DFT results

At the rev-vdW-DF2 level, Al(iPr-amd)Cl2/Ni2Al3(10-11) (Al-terminated) (iPr-amd: N,N'-diisopropylacetamidinate) (remark: some starts fell apart, so it may be short-lived) shows a shortest bond from adsorbate C to surface Al of 2.06 Å, a shortest bond from adsorbate N to surface Al of 2.08 Å, a Al-C bond length within the adsorbate of 2.42 Å, a longest C-C bond length within the adsorbate of 1.53 Å, a longest Al-N bond length within the adsorbate of 1.93 Å and a longest C-N bond length within the adsorbate of 1.60 Å.